Simulation summary

- Al5InAs6 [P31m]: PBEsol E_mix (ref. InAs and AlAs, both P3m1) 1.921 meV/atom